DFT results

compound & symmetry & functional & result \\
\hline
FePd$_{3}$ & I4/mmm, tetragonal & EAM (force field) & elastic modulus C$_{44}$ 84.12 GPa; isotropic Poisson ratio (VRH) 0.371; speed of sound (longitudinal, polycrystalline) 4.958 km s⁻¹; transverse sound velocity v$_{t}$ of the polycrystalline aggregate 2.244 km s⁻¹; elastic Debye temperature θ$_{D}$ 312.6 K \\
PtPd$_{2}$Cu & P4/mmm, tetragonal & EAM (force field) & elastic modulus C$_{44}$ 88.21 GPa; isotropic Poisson ratio (VRH) 0.368; speed of sound (longitudinal, polycrystalline) 4.595 km s⁻¹; transverse sound velocity v$_{t}$ of the polycrystalline aggregate 2.101 km s⁻¹; elastic Debye temperature θ$_{D}$ 293.4 K \\
Au$_{2}$AgCu & P4/mmm, tetragonal & PET-MAD-S 1.6 (machine-learned potential) & elastic modulus C$_{44}$ 49.32 GPa; isotropic Poisson ratio (VRH) 0.370; speed of sound (longitudinal, polycrystalline) 3.288 km s⁻¹; transverse sound velocity v$_{t}$ of the polycrystalline aggregate 1.494 km s⁻¹; elastic Debye temperature θ$_{D}$ 198.6 K \\
MgZr4Cu & P4/mmm & SevenNet-l3i5 (machine-learned potential) & elastic modulus C$_{44}$ 41.26 GPa; isotropic Poisson ratio (VRH) 0.353; speed of sound (longitudinal, polycrystalline) 4.309 km s⁻¹; transverse sound velocity v$_{t}$ of the polycrystalline aggregate 2.055 km s⁻¹; elastic Debye temperature θ$_{D}$ 248.1 K \\
TaRh$_{3}$Zn$_{2}$ & P4/mmm, tetragonal & DFT-PBEsol & elastic modulus C$_{44}$ 88.57 GPa; isotropic Poisson ratio (VRH) 0.348; speed of sound (longitudinal, polycrystalline) 4.970 km s⁻¹; transverse sound velocity v$_{t}$ of the polycrystalline aggregate 2.398 km s⁻¹; elastic Debye temperature θ$_{D}$ 332.2 K \\
Zr$_{2}$AgZn$_{6}$ & P6/mmm, hexagonal & PET-OMAD-S (machine-learned potential) & elastic modulus C$_{44}$ 40.89 GPa; isotropic Poisson ratio (VRH) 0.321; speed of sound (longitudinal, polycrystalline) 4.314 km s⁻¹; transverse sound velocity v$_{t}$ of the polycrystalline aggregate 2.213 km s⁻¹; elastic Debye temperature θ$_{D}$ 293.0 K \\
NbMo$_{7}$ & I4/mmm, tetragonal & PET-OMat-S (machine-learned potential) & elastic modulus C$_{44}$ 84.69 GPa; isotropic Poisson ratio (VRH) 0.312; speed of sound (longitudinal, polycrystalline) 6.163 km s⁻¹; transverse sound velocity v$_{t}$ of the polycrystalline aggregate 3.222 km s⁻¹; elastic Debye temperature θ$_{D}$ 425.3 K \\
LuIrF$_{6}$ & R$\bar{3}$, rhombohedral & PET-OMat-S (machine-learned potential) & elastic modulus C$_{44}$ 25.49 GPa; isotropic Poisson ratio (VRH) 0.157; speed of sound (longitudinal, polycrystalline) 2.618 km s⁻¹; transverse sound velocity v$_{t}$ of the polycrystalline aggregate 1.670 km s⁻¹; elastic Debye temperature θ$_{D}$ 215.7 K \\
GaInS2 & R3m & PET-OMAD-S (machine-learned potential) & elastic modulus C$_{44}$ 21.60 GPa; isotropic Poisson ratio (VRH) 0.289; speed of sound (longitudinal, polycrystalline) 4.078 km s⁻¹; transverse sound velocity v$_{t}$ of the polycrystalline aggregate 2.221 km s⁻¹; elastic Debye temperature θ$_{D}$ 266.8 K \\
Fe$_{5}$S$_{4}$ & I4/m, tetragonal & PET-OMat-S (machine-learned potential) & elastic modulus C$_{44}$ 51.67 GPa; isotropic Poisson ratio (VRH) -0.293; speed of sound (longitudinal, polycrystalline) 3.535 km s⁻¹; transverse sound velocity v$_{t}$ of the polycrystalline aggregate 2.769 km s⁻¹; elastic Debye temperature θ$_{D}$ 372.3 K \\
IrCo7 & Fm-3m & hybrid DFT (HSE06) & elastic modulus C$_{44}$ 147.8 GPa; largest single-site spin moment (m$_{max}$) 2.159 Bohr magnetons; isotropic Poisson ratio (VRH) 0.258; speed of sound (longitudinal, polycrystalline) 5.346 km s⁻¹; transverse sound velocity v$_{t}$ of the polycrystalline aggregate 3.055 km s⁻¹; elastic Debye temperature θ$_{D}$ 439.5 K \\
ordered InAs$_{0.875}$Sb$_{0.125}$ & P$\bar{4}$m2, tetragonal & PET-OMat-S+D3(BJ) (machine-learned potential) & elastic modulus C$_{44}$ 32.89 GPa; isotropic Poisson ratio (VRH) 0.296; Vickers hardness predicted by an empirical model 3.668 GPa; speed of sound (longitudinal, polycrystalline) 3.892 km s⁻¹; transverse sound velocity v$_{t}$ of the polycrystalline aggregate 2.096 km s⁻¹; elastic Debye temperature θ$_{D}$ 225.8 K \\
Mg4AuTl & I422 & PET-OMat-S (machine-learned potential) & elastic modulus C$_{44}$ 9.65 GPa; isotropic Poisson ratio (VRH) 0.384; speed of sound (longitudinal, polycrystalline) 3.136 km s⁻¹; transverse sound velocity v$_{t}$ of the polycrystalline aggregate 1.363 km s⁻¹; elastic Debye temperature θ$_{D}$ 162.1 K \\
ordered CuIn$_{0.5}$Ga$_{0.5}$S$_{2}$ & I$\bar{4}$2m, tetragonal & PET-OMat-S (machine-learned potential) & elastic modulus C$_{44}$ 40.95 GPa; isotropic Poisson ratio (VRH) 0.315; speed of sound (longitudinal, polycrystalline) 4.944 km s⁻¹; transverse sound velocity v$_{t}$ of the polycrystalline aggregate 2.569 km s⁻¹; elastic Debye temperature θ$_{D}$ 313.6 K \\
ZnHfN$_{2}$ & R$\bar{3}$m, rhombohedral & PET-OMat-S (machine-learned potential) & elastic modulus C$_{44}$ 19.04 GPa; isotropic Poisson ratio (VRH) 0.336 \\
HgZn3STe3 & R3m & Stillinger-Weber (force field) & elastic modulus C$_{44}$ 20.37 GPa; isotropic Poisson ratio (VRH) 0.345; speed of sound (longitudinal, polycrystalline) 3.864 km s⁻¹; transverse sound velocity v$_{t}$ of the polycrystalline aggregate 1.881 km s⁻¹; elastic Debye temperature θ$_{D}$ 209.4 K \\